With HSE06-D3(BJ)//r2SCAN+rVV10, we obtain for the reaction O-H* + HfCp(NMe2)3 → O-Hf(C5H5)(NMe2)2* + HNMe2 (HfCp(NMe2)3 = (cyclopentadienyl)tris(dimethylamido)hafnium) at a full inhibitor layer of trimethoxy(phenyl)silane (bound by SiPh(OMe)3 + H* → SiC8H11O2* + CH4O; 2.5 per nm²), less one molecule per cell, on amorphous HfO2 with 6.7 OH per nm² (1.19 nm² cell) (remark: not checked against measurements; a surface atom is drawn up, over an unknown barrier; one patch of a glass that a learned potential made; the reference layer relaxed to a lower form) a reaction energy (from the separated reactants to the adsorbed products) of -0.60 eV and a reaction energy (from the separated reactants to the separated products) of -0.47 eV.